Relaxed structures from a DFT study of interstitial H near the interface of h-BN on monolayer WSe2

They can include metastable forms and reference structures, such as a clean host or a free molecule. Learned potentials proposed many of the starting structures, and made any amorphous part.

A periodic cell (B84HN84Se32W16, net moment 1 μB), relaxed in r2SCAN+rVV10:
217
Lattice="13.1978 0 0 0 11.4296 0 0 0 16.7688" pbc="T T T"
Se 7.559 3.015 1.536
Se 4.23 8.68 1.544
Se 2.56 0.138 1.588
Se 9.164 0.145 1.589
Se 12.466 0.14 1.581
Se 0.926 2.996 1.571
Se 4.224 2.997 1.59
Se 10.828 2.998 1.588
Se 2.569 5.855 1.589
Se 5.875 5.854 1.589
Se 9.169 5.862 1.588
Se 12.472 5.856 1.583
Se 0.925 8.708 1.582
Se 7.522 8.715 1.587
Se 10.827 8.719 1.58
Se 5.837 0.159 1.661
W 2.558 2.046 3.248
W 12.487 2.048 3.246
W 9.16 2.057 3.249
W 0.917 4.887 3.246
W 4.222 4.9 3.248
W 7.528 4.875 3.247
W 10.825 4.908 3.246
W 2.599 7.771 3.247
W 5.864 7.765 3.25
W 9.18 7.773 3.248
W 12.471 7.76 3.245
W 0.915 10.614 3.247
W 10.817 10.621 3.248
W 5.943 2.142 3.253
W 4.163 10.523 3.253
W 7.532 10.61 3.256
Se 2.559 0.139 4.911
Se 9.167 0.146 4.915
Se 12.467 0.141 4.913
Se 5.837 0.161 4.871
Se 0.925 2.997 4.923
Se 4.222 2.997 4.91
Se 10.829 2.999 4.906
Se 2.568 5.855 4.905
Se 5.875 5.852 4.907
Se 9.17 5.862 4.906
Se 12.472 5.856 4.909
Se 0.925 8.707 4.91
Se 7.522 8.713 4.916
Se 10.828 8.719 4.914
Se 7.559 3.015 4.963
Se 4.228 8.679 4.956
N 12.151 2.397 8.35
B 12.622 3.759 8.348
B 12.151 6.207 8.347
B 2.252 0.493 8.356
B 8.851 0.493 8.36
N 3.667 0.765 8.367
N 10.266 0.765 8.364
B 6.494 1.308 8.373
B 13.093 1.308 8.362
N 1.31 1.581 8.357
N 7.908 1.581 8.369
B 4.137 2.126 8.36
B 10.736 2.126 8.355
N 5.552 2.398 8.363
B 1.78 2.942 8.358
B 8.379 2.942 8.367
N 3.194 3.214 8.371
N 9.793 3.214 8.37
B 6.023 3.759 8.363
N 0.838 4.032 8.362
N 7.437 4.032 8.379
B 3.665 4.575 8.373
B 10.264 4.575 8.368
N 5.08 4.847 8.366
N 11.679 4.846 8.353
B 1.31 5.392 8.367
B 7.909 5.392 8.377
N 2.724 5.663 8.393
N 9.323 5.663 8.392
B 5.552 6.207 8.361
N 0.367 6.48 8.355
N 6.966 6.48 8.368
B 3.195 7.023 8.367
B 9.794 7.023 8.361
N 4.609 7.296 8.368
N 11.208 7.296 8.351
B 0.838 7.841 8.352
B 7.437 7.841 8.36
N 2.253 8.112 8.355
N 8.851 8.112 8.354
B 5.08 8.657 8.369
B 11.679 8.657 8.355
N 6.493 8.929 8.377
N 13.092 8.929 8.365
B 2.723 9.473 8.358
B 9.323 9.473 8.355
N 4.137 9.746 8.377
N 10.736 9.746 8.366
B 0.366 10.29 8.37
B 6.965 10.29 8.378
N 1.78 10.561 8.362
N 8.379 10.561 8.366
B 4.609 11.107 8.378
B 11.209 11.107 8.371
N 6.023 11.378 8.403
N 12.622 11.378 8.391
N 2.248 0.498 11.632
N 8.847 0.498 11.642
B 3.66 0.771 11.638
B 10.262 0.771 11.625
N 13.089 1.315 11.62
B 1.304 1.588 11.621
B 7.906 1.587 11.638
N 4.133 2.131 11.641
N 10.732 2.131 11.623
B 5.546 2.404 11.638
B 12.147 2.404 11.617
N 1.776 2.947 11.623
N 8.375 2.947 11.632
B 3.189 3.22 11.624
B 9.79 3.22 11.62
N 6.018 3.763 11.632
N 12.617 3.764 11.618
B 0.833 4.037 11.616
B 7.433 4.036 11.624
N 3.662 4.58 11.624
N 10.261 4.58 11.618
B 5.075 4.852 11.622
B 11.675 4.853 11.614
N 1.305 5.397 11.618
N 7.904 5.396 11.622
B 2.718 5.669 11.617
B 9.318 5.669 11.617
N 5.547 6.213 11.625
N 12.146 6.213 11.616
B 0.362 6.485 11.614
B 6.961 6.484 11.622
N 3.19 7.029 11.624
N 9.789 7.03 11.621
B 4.604 7.3 11.624
B 11.204 7.301 11.615
N 0.834 7.846 11.618
N 7.432 7.846 11.633
B 2.247 8.117 11.62
B 8.847 8.117 11.625
N 5.076 8.662 11.641
N 11.675 8.662 11.619
B 6.49 8.932 11.639
B 13.089 8.934 11.616
N 2.719 9.479 11.632
N 9.318 9.479 11.633
B 4.132 9.749 11.638
B 10.733 9.751 11.621
N 0.363 10.295 11.621
B 1.776 10.567 11.624
B 8.377 10.567 11.639
N 11.204 11.112 11.624
B 6.019 11.383 11.646
B 12.618 11.384 11.618
N 6.49 1.314 11.66
N 6.961 10.295 11.66
N 4.605 11.111 11.66
N 9.319 5.666 14.846
B 2.23 0.495 14.886
B 8.854 0.497 14.914
N 3.657 0.769 14.905
N 10.257 0.768 14.891
B 13.083 1.311 14.878
N 1.3 1.584 14.883
N 7.903 1.588 14.903
B 4.126 2.137 14.909
B 10.732 2.131 14.889
N 5.548 2.406 14.907
N 12.143 2.4 14.892
B 1.771 2.946 14.886
B 8.381 2.959 14.874
N 3.19 3.217 14.882
N 9.788 3.219 14.869
B 6.021 3.778 14.878
B 12.617 3.761 14.892
N 0.833 4.034 14.881
N 7.433 4.038 14.859
B 3.66 4.581 14.871
B 10.263 4.58 14.869
N 11.675 4.849 14.888
N 5.075 4.854 14.873
B 1.304 5.394 14.875
B 7.909 5.398 14.858
N 2.72 5.667 14.851
B 5.549 6.214 14.881
B 12.147 6.209 14.893
N 0.363 6.482 14.886
N 6.963 6.484 14.87
B 3.188 7.026 14.875
B 9.794 7.023 14.877
N 4.605 7.303 14.884
N 11.204 7.297 14.888
B 0.829 7.841 14.885
B 7.441 7.834 14.885
N 2.246 8.114 14.882
N 8.849 8.114 14.889
B 5.071 8.655 14.903
B 11.675 8.656 14.883
N 6.49 8.931 14.902
N 13.086 8.931 14.874
B 2.703 9.472 14.882
B 9.328 9.467 14.892
N 10.732 9.748 14.876
N 4.128 9.751 14.893
B 0.354 10.291 14.868
N 1.771 10.564 14.876
N 8.375 10.562 14.914
B 11.203 11.108 14.874
N 12.613 11.38 14.851
B 6.508 1.368 14.957
B 6.997 10.25 14.963
B 4.546 11.1 14.95
N 6.016 11.382 15.208
H 5.996 11.402 16.289

A periodic cell (B84HN84Se32W16, net moment 1 μB), relaxed in r2SCAN+rVV10:
217
Lattice="13.1978 0 0 0 11.4296 0 0 0 16.7688" pbc="T T T"
Se 0.793 0.6 1.538
Se 7.437 0.605 1.533
Se 10.708 0.574 1.592
Se 2.46 3.434 1.587
Se 5.76 3.434 1.587
Se 9.059 3.441 1.585
Se 12.357 3.44 1.584
Se 0.806 6.293 1.58
Se 4.111 6.291 1.578
Se 7.408 6.297 1.581
Se 10.709 6.301 1.578
Se 2.45 9.141 1.585
Se 5.756 9.155 1.593
Se 9.056 9.157 1.583
Se 12.354 9.157 1.581
Se 4.107 0.542 1.659
W 0.807 2.469 3.247
W 7.412 2.467 3.248
W 10.708 2.489 3.245
W 2.464 5.345 3.247
W 5.758 5.341 3.247
W 12.353 5.346 3.245
W 9.065 5.351 3.245
W 0.803 8.196 3.246
W 4.096 8.184 3.248
W 7.41 8.199 3.246
W 10.706 8.203 3.244
W 9.026 11.073 3.246
W 12.393 11.076 3.245
W 4.108 2.498 3.254
W 2.353 11.047 3.252
W 5.875 11.079 3.254
Se 4.106 0.543 4.873
Se 10.708 0.574 4.898
Se 2.458 3.435 4.912
Se 5.761 3.435 4.913
Se 9.061 3.442 4.907
Se 12.356 3.441 4.907
Se 0.805 6.293 4.911
Se 4.111 6.29 4.916
Se 7.409 6.297 4.911
Se 10.709 6.302 4.912
Se 2.45 9.141 4.912
Se 5.756 9.153 4.906
Se 9.057 9.157 4.907
Se 12.354 9.158 4.908
Se 0.791 0.6 4.957
Se 7.44 0.604 4.965
B 10.767 4.451 8.347
B 10.296 6.9 8.35
B 2.754 0.369 8.376
B 9.353 0.369 8.371
N 4.168 0.641 8.405
N 10.767 0.641 8.395
B 0.397 1.185 8.363
B 6.996 1.185 8.367
N 1.812 1.458 8.372
N 8.41 1.458 8.371
B 4.639 2.001 8.376
B 11.238 2.001 8.369
N 6.053 2.273 8.372
N 12.652 2.273 8.365
B 2.282 2.818 8.362
B 8.881 2.818 8.358
N 3.697 3.09 8.366
N 10.296 3.09 8.356
B 6.524 3.634 8.359
B 13.123 3.634 8.355
N 1.339 3.907 8.365
N 7.938 3.907 8.363
B 4.168 4.451 8.355
N 5.582 4.724 8.359
N 12.181 4.724 8.352
B 1.81 5.268 8.37
B 8.409 5.267 8.366
N 3.224 5.539 8.363
N 9.823 5.539 8.354
B 6.054 6.084 8.367
B 12.653 6.084 8.362
N 0.868 6.356 8.392
N 7.467 6.356 8.391
B 3.697 6.9 8.358
N 5.111 7.173 8.361
N 11.71 7.173 8.354
B 1.34 7.716 8.368
B 7.939 7.716 8.365
N 2.754 7.988 8.365
N 9.353 7.988 8.357
B 5.582 8.533 8.356
B 12.181 8.533 8.351
N 0.398 8.805 8.358
N 6.997 8.805 8.36
B 3.225 9.349 8.36
B 9.824 9.349 8.352
N 4.638 9.622 8.369
N 11.237 9.622 8.36
B 0.868 10.166 8.357
B 7.467 10.166 8.357
N 2.282 10.439 8.365
N 8.881 10.439 8.359
B 5.11 10.982 8.378
B 11.709 10.982 8.371
N 6.524 11.254 8.373
N 13.123 11.254 8.368
N 9.348 0.373 11.622
B 4.163 0.645 11.644
B 10.763 0.645 11.616
N 0.393 1.189 11.632
N 6.992 1.189 11.64
B 1.805 1.462 11.637
B 8.407 1.462 11.623
N 11.234 2.006 11.62
B 6.051 2.278 11.637
B 12.647 2.279 11.62
N 2.278 2.822 11.641
N 8.877 2.822 11.622
B 3.691 3.095 11.638
B 10.291 3.095 11.616
N 6.52 3.638 11.631
N 13.119 3.639 11.623
B 1.334 3.912 11.624
B 7.935 3.911 11.619
N 4.163 4.454 11.632
N 10.762 4.455 11.617
B 5.578 4.727 11.623
B 12.176 4.728 11.615
N 1.806 5.271 11.624
N 8.405 5.271 11.617
B 3.22 5.543 11.621
B 9.82 5.544 11.613
N 6.048 6.087 11.621
N 12.647 6.088 11.618
B 0.863 6.36 11.617
B 7.463 6.36 11.615
N 3.692 6.904 11.624
N 10.291 6.904 11.615
B 5.106 7.175 11.62
B 11.705 7.176 11.613
N 1.335 7.72 11.623
N 7.934 7.721 11.619
B 2.748 7.991 11.623
B 9.349 7.993 11.613
N 5.577 8.537 11.631
N 12.176 8.537 11.617
B 0.392 8.808 11.619
B 6.992 8.808 11.622
N 3.221 9.353 11.639
N 9.82 9.354 11.617
B 4.635 9.624 11.636
B 11.234 9.625 11.614
N 0.864 10.17 11.631
N 7.463 10.17 11.63
B 2.277 10.44 11.637
B 8.878 10.442 11.619
N 11.706 10.986 11.62
B 6.522 11.258 11.637
B 13.118 11.258 11.623
N 2.75 0.373 11.659
N 4.635 2.005 11.659
N 5.106 10.986 11.658
N 10.76 0.642 14.844
N 7.466 6.358 14.845
B 9.349 0.369 14.869
B 0.377 1.186 14.877
B 7 1.188 14.903
N 1.803 1.46 14.896
N 8.403 1.459 14.88
B 11.229 2.002 14.869
N 6.05 2.279 14.901
N 12.645 2.275 14.873
B 2.273 2.828 14.907
B 8.878 2.822 14.884
N 3.695 3.097 14.907
N 10.29 3.091 14.884
B 6.528 3.649 14.882
B 13.116 3.636 14.888
N 1.337 3.908 14.887
N 7.935 3.91 14.874
B 4.168 4.468 14.885
B 10.763 4.452 14.892
N 5.579 4.729 14.878
N 12.178 4.725 14.889
B 1.806 5.273 14.873
B 8.409 5.271 14.869
N 3.221 5.545 14.875
N 9.821 5.54 14.884
B 6.055 6.089 14.866
B 12.649 6.086 14.878
N 0.866 6.358 14.851
B 3.695 6.904 14.881
B 10.293 6.9 14.888
N 5.109 7.175 14.873
N 11.707 7.173 14.885
B 1.334 7.717 14.872
B 7.941 7.714 14.868
N 2.751 7.994 14.883
N 9.351 7.988 14.878
B 5.588 8.525 14.883
B 12.174 8.532 14.884
N 0.392 8.805 14.877
N 6.995 8.805 14.877
B 3.218 9.345 14.907
B 9.822 9.347 14.882
N 4.637 9.622 14.902
N 11.233 9.622 14.876
B 0.849 10.163 14.881
B 7.475 10.158 14.882
N 2.274 10.441 14.904
N 8.879 10.439 14.876
B 11.698 10.982 14.863
N 6.522 11.253 14.897
N 13.115 11.255 14.868
B 2.692 0.362 14.951
B 4.654 2.059 14.956
B 5.144 10.941 14.951
N 4.163 0.644 15.203
H 4.156 0.635 16.284

A periodic cell (B84HN84Se32W16, charge -1), relaxed in r2SCAN+rVV10:
217
Lattice="13.1978 0 0 0 11.4296 0 0 0 16.7688" pbc="T T T"
Se 0.84 0.623 1.565
Se 4.142 0.624 1.563
Se 7.439 0.632 1.564
Se 10.739 0.625 1.565
Se 2.495 3.484 1.564
Se 5.796 3.483 1.568
Se 9.087 3.482 1.571
Se 12.388 3.485 1.567
Se 0.841 6.341 1.572
Se 4.142 6.343 1.57
Se 7.442 6.339 1.568
Se 10.739 6.344 1.573
Se 2.494 9.194 1.571
Se 5.788 9.191 1.565
Se 9.098 9.195 1.566
Se 12.388 9.193 1.571
W 0.843 2.53 3.229
W 4.144 2.53 3.23
W 7.441 2.531 3.245
W 10.741 2.531 3.233
W 2.494 5.386 3.235
W 5.791 5.388 3.235
W 9.092 5.387 3.237
W 12.389 5.387 3.236
W 0.843 8.246 3.238
W 4.141 8.243 3.245
W 7.443 8.25 3.227
W 10.743 8.245 3.247
W 2.492 11.102 3.231
W 5.796 11.099 3.225
W 9.086 11.101 3.226
W 12.39 11.101 3.232
Se 0.841 0.626 4.895
Se 4.143 0.624 4.892
Se 7.439 0.62 4.899
Se 10.737 0.624 4.894
Se 2.493 3.479 4.896
Se 5.787 3.485 4.902
Se 9.095 3.482 4.903
Se 12.391 3.481 4.897
Se 0.843 6.338 4.899
Se 4.141 6.336 4.903
Se 7.44 6.344 4.897
Se 10.74 6.336 4.905
Se 2.49 9.202 4.903
Se 5.796 9.199 4.9
Se 9.087 9.202 4.901
Se 12.394 9.201 4.905
B 0.39 1.172 8.346
N 1.804 1.445 8.346
N 12.645 2.26 8.348
B 2.276 2.805 8.344
N 3.69 3.077 8.344
N 10.289 3.077 8.35
B 13.116 3.621 8.345
N 1.332 3.894 8.346
B 4.161 4.438 8.343
B 10.759 4.438 8.347
N 5.575 4.711 8.349
N 12.173 4.711 8.346
N 3.217 5.526 8.346
B 3.69 6.887 8.35
N 0.391 8.792 8.348
B 0.861 10.153 8.345
N 2.275 10.425 8.348
N 13.116 11.241 8.347
B 2.747 0.356 8.36
B 9.346 0.356 8.37
N 4.161 0.628 8.383
N 10.76 0.628 8.386
B 6.989 1.171 8.357
N 8.403 1.445 8.357
B 4.632 1.988 8.362
B 11.231 1.988 8.363
N 6.046 2.26 8.353
B 8.874 2.805 8.354
B 6.517 3.621 8.352
N 7.931 3.894 8.355
B 1.803 5.254 8.359
B 8.402 5.254 8.367
N 9.816 5.526 8.353
B 6.047 6.071 8.365
B 12.645 6.071 8.361
N 0.861 6.343 8.381
N 7.46 6.343 8.388
B 10.288 6.887 8.355
N 5.104 7.16 8.354
N 11.703 7.16 8.353
B 1.333 7.703 8.361
B 7.931 7.703 8.371
N 2.747 7.975 8.351
N 9.346 7.975 8.359
B 5.575 8.52 8.356
B 12.174 8.52 8.352
N 6.989 8.792 8.358
B 3.218 9.336 8.351
B 9.816 9.336 8.359
N 4.631 9.608 8.357
N 11.23 9.608 8.356
B 7.46 10.152 8.358
N 8.874 10.425 8.359
B 5.103 10.969 8.368
B 11.701 10.969 8.365
N 6.517 11.24 8.358
N 2.743 0.358 11.617
N 9.342 0.359 11.643
B 4.158 0.63 11.631
B 10.754 0.63 11.635
N 0.386 1.175 11.612
N 6.985 1.175 11.64
B 1.8 1.447 11.615
B 8.399 1.446 11.644
N 4.629 1.992 11.619
N 11.227 1.992 11.622
B 6.044 2.263 11.632
B 12.641 2.263 11.618
N 2.272 2.808 11.609
N 8.871 2.808 11.629
B 3.687 3.08 11.614
B 10.284 3.08 11.628
N 6.514 3.625 11.62
N 13.113 3.624 11.612
B 1.329 3.896 11.612
B 7.928 3.897 11.628
N 4.157 4.441 11.61
N 10.756 4.441 11.622
B 5.572 4.714 11.62
B 12.17 4.713 11.62
N 1.8 5.257 11.61
N 8.4 5.258 11.626
B 3.215 5.53 11.615
B 9.813 5.53 11.631
N 6.043 6.074 11.623
N 12.641 6.073 11.618
B 0.858 6.346 11.617
B 7.457 6.348 11.637
N 3.686 6.89 11.618
N 10.285 6.89 11.632
B 5.101 7.164 11.633
B 11.698 7.162 11.629
N 1.329 7.706 11.617
N 7.928 7.707 11.644
B 2.743 7.979 11.623
B 9.341 7.98 11.647
N 5.571 8.523 11.641
N 12.17 8.523 11.624
B 0.386 8.795 11.622
N 3.214 9.339 11.626
N 9.813 9.339 11.645
B 4.63 9.612 11.642
B 11.225 9.611 11.637
N 0.857 10.155 11.617
N 7.457 10.156 11.648
B 2.272 10.427 11.623
N 5.1 10.972 11.64
N 11.698 10.972 11.625
B 13.112 11.244 11.621
B 6.986 8.797 11.659
B 8.868 10.428 11.66
B 6.515 11.243 11.657
N 4.153 0.63 14.829
N 10.761 0.628 14.834
B 4.627 1.987 14.846
B 6.041 6.069 14.847
N 7.454 6.335 14.831
B 9.341 0.338 14.916
B 2.746 0.357 14.86
B 0.387 1.172 14.872
B 6.975 1.157 14.921
N 1.8 1.446 14.869
N 8.399 1.442 14.938
B 11.225 1.984 14.866
N 6.037 2.262 14.852
N 12.642 2.261 14.874
B 2.27 2.806 14.87
B 8.865 2.794 14.904
N 3.682 3.078 14.862
N 10.284 3.075 14.894
B 6.51 3.617 14.861
B 13.11 3.622 14.883
N 1.325 3.894 14.877
N 7.925 3.889 14.877
B 4.155 4.437 14.865
B 10.751 4.436 14.898
N 5.567 4.707 14.856
N 12.168 4.711 14.891
B 1.798 5.255 14.866
B 8.394 5.251 14.867
N 3.21 5.525 14.869
N 9.81 5.524 14.898
B 12.638 6.073 14.878
N 0.856 6.343 14.851
B 3.688 6.886 14.87
B 10.277 6.892 14.911
N 5.096 7.153 14.857
N 11.698 7.16 14.893
B 1.331 7.704 14.873
B 7.914 7.709 14.914
N 2.743 7.974 14.886
N 9.341 7.973 14.942
B 5.586 8.517 14.923
B 12.17 8.522 14.879
N 0.389 8.792 14.882
B 3.224 9.337 14.905
B 9.806 9.348 14.928
N 4.628 9.608 14.938
N 11.233 9.608 14.863
B 0.861 10.153 14.883
N 2.273 10.426 14.888
B 5.113 10.975 14.911
B 11.699 10.968 14.853
N 13.116 11.241 14.869
N 6.979 8.771 14.981
N 8.889 10.427 14.985
N 6.5 11.254 14.979
B 7.455 10.151 15.398
H 7.451 10.151 16.676

A periodic cell (B84HN84Se32W16, charge -1), relaxed in r2SCAN+rVV10:
217
Lattice="13.1978 0 0 0 11.4296 0 0 0 16.7688" pbc="T T T"
H 7.075 2.456 0.458
Se 7.068 3.818 1.413
Se 2.127 1.088 1.577
Se 5.42 1.079 1.563
Se 8.721 1.082 1.565
Se 12.014 1.086 1.576
Se 0.467 3.954 1.577
Se 3.767 3.965 1.573
Se 10.369 3.964 1.576
Se 2.131 6.81 1.582
Se 5.462 6.785 1.608
Se 8.682 6.785 1.607
Se 12.012 6.811 1.586
Se 0.468 9.666 1.587
Se 3.772 9.655 1.584
Se 7.069 9.653 1.591
Se 10.359 9.658 1.584
W 0.471 0.146 3.245
W 7.07 0.142 3.234
W 2.122 2.997 3.235
W 5.454 3.004 3.201
W 8.682 3.005 3.203
W 12.015 2.993 3.237
W 0.475 5.86 3.241
W 3.768 0.133 3.25
W 10.374 0.134 3.252
W 3.785 5.868 3.252
W 7.072 5.865 3.338
W 10.357 5.868 3.253
W 2.12 8.711 3.25
W 5.417 8.713 3.261
W 8.721 8.711 3.262
W 12.015 8.716 3.25
Se 2.124 1.1 4.907
Se 5.423 1.111 4.892
Se 8.716 1.111 4.893
Se 12.017 1.098 4.91
Se 3.78 3.948 4.893
Se 7.065 3.931 4.917
Se 10.357 3.948 4.894
Se 0.467 3.952 4.897
Se 2.121 6.803 4.911
Se 5.407 6.824 4.947
Se 8.736 6.822 4.949
Se 12.023 6.805 4.909
Se 0.469 9.671 4.91
Se 3.763 9.67 4.919
Se 7.068 9.68 4.915
Se 10.369 9.671 4.92
B 2.375 0.228 8.348
B 8.974 0.228 8.348
N 3.79 0.499 8.339
N 10.389 0.499 8.341
B 4.261 1.86 8.343
B 10.86 1.86 8.345
B 3.79 4.309 8.345
B 10.388 4.309 8.347
N 5.204 4.582 8.349
N 11.803 4.582 8.349
N 0.49 6.214 8.345
B 0.49 10.024 8.35
B 7.089 10.024 8.348
N 6.146 11.113 8.347
N 12.745 11.113 8.35
B 0.019 1.044 8.355
B 6.617 1.044 8.353
N 1.432 1.316 8.37
N 8.031 1.316 8.37
N 5.675 2.133 8.355
N 12.274 2.133 8.356
B 1.904 2.676 8.365
B 8.503 2.676 8.367
N 3.318 2.948 8.354
N 9.917 2.948 8.357
B 6.147 3.493 8.358
B 12.746 3.494 8.357
N 0.962 3.765 8.376
N 7.561 3.765 8.382
B 1.433 5.125 8.352
B 8.032 5.125 8.357
N 2.847 5.398 8.351
N 9.446 5.398 8.353
B 5.674 5.943 8.357
B 12.273 5.943 8.352
N 7.089 6.214 8.35
B 3.318 6.759 8.363
B 9.917 6.759 8.363
N 4.731 7.031 8.385
N 11.33 7.031 8.378
B 0.962 7.575 8.352
B 7.561 7.575 8.356
N 2.376 7.848 8.364
N 8.975 7.848 8.37
B 5.203 8.391 8.377
B 11.802 8.391 8.375
N 0.018 8.663 8.363
N 6.617 8.663 8.365
B 2.848 9.208 8.363
B 9.446 9.208 8.366
N 4.262 9.48 8.383
N 10.861 9.48 8.385
N 1.905 10.297 8.35
N 8.503 10.297 8.35
B 4.733 10.84 8.351
B 11.331 10.84 8.354
N 2.371 0.227 11.618
N 8.97 0.227 11.609
B 3.785 0.499 11.613
B 10.384 0.499 11.614
N 0.014 1.043 11.62
N 6.613 1.043 11.602
B 1.428 1.315 11.618
B 8.027 1.315 11.605
N 4.256 1.859 11.607
N 10.855 1.859 11.614
B 5.671 2.132 11.604
B 12.269 2.132 11.618
N 1.9 2.676 11.617
N 8.499 2.676 11.604
B 3.314 2.948 11.612
B 9.912 2.948 11.611
N 6.142 3.492 11.603
N 12.741 3.492 11.62
B 0.957 3.764 11.62
B 7.556 3.764 11.605
N 3.785 4.309 11.613
N 10.384 4.309 11.616
B 5.199 4.581 11.61
B 11.798 4.581 11.621
N 1.428 5.125 11.623
N 8.027 5.125 11.611
B 2.842 5.397 11.62
B 9.441 5.397 11.616
N 5.671 5.942 11.616
N 12.269 5.942 11.625
B 0.486 6.214 11.626
B 7.085 6.214 11.616
N 3.314 6.758 11.624
N 9.913 6.758 11.622
B 4.728 7.03 11.621
B 11.327 7.03 11.625
N 0.957 7.574 11.628
N 7.556 7.574 11.619
B 2.371 7.847 11.626
B 8.97 7.847 11.621
N 5.199 8.391 11.621
N 11.798 8.391 11.626
B 0.014 8.663 11.627
B 6.613 8.663 11.619
N 2.842 9.207 11.624
N 9.441 9.207 11.62
B 4.256 9.479 11.62
B 10.855 9.479 11.623
N 0.486 10.024 11.625
N 7.085 10.024 11.614
B 1.9 10.296 11.623
B 8.499 10.296 11.614
N 4.728 10.84 11.614
N 11.327 10.84 11.62
B 6.142 11.112 11.61
B 12.741 11.112 11.622
B 6.612 1.036 14.836
N 8.026 1.306 14.807
N 5.668 2.124 14.813
B 8.496 2.667 14.826
B 6.141 3.483 14.827
N 7.555 3.757 14.805
B 2.369 0.219 14.89
B 8.967 0.219 14.863
N 3.784 0.49 14.881
N 10.383 0.491 14.885
B 0.013 1.035 14.889
N 1.426 1.307 14.87
B 4.256 1.851 14.858
B 10.853 1.851 14.883
N 12.268 2.125 14.884
B 1.898 2.668 14.869
N 3.312 2.939 14.865
N 9.91 2.939 14.862
B 12.74 3.485 14.886
N 0.956 3.756 14.867
B 3.784 4.3 14.88
B 10.382 4.3 14.886
N 5.198 4.572 14.865
N 11.797 4.573 14.896
B 1.427 5.116 14.896
B 8.025 5.116 14.862
N 2.841 5.389 14.894
N 9.44 5.389 14.883
B 5.669 5.933 14.879
B 12.267 5.934 14.901
N 0.484 6.205 14.911
N 7.083 6.206 14.882
B 9.911 6.75 14.889
B 3.313 6.75 14.892
N 4.726 7.022 14.874
N 11.324 7.022 14.88
B 0.956 7.566 14.907
B 7.554 7.566 14.892
N 2.37 7.839 14.895
N 8.969 7.839 14.887
B 5.198 8.382 14.877
B 11.796 8.382 14.884
N 0.013 8.654 14.897
N 6.612 8.654 14.884
B 2.842 9.199 14.891
B 9.44 9.199 14.884
N 4.256 9.471 14.867
N 10.855 9.471 14.869
B 0.484 10.015 14.905
B 7.083 10.015 14.885
N 1.899 10.288 14.901
N 8.498 10.288 14.881
B 4.727 10.832 14.878
B 11.325 10.831 14.89
N 6.141 11.104 14.871
N 12.74 11.104 14.9
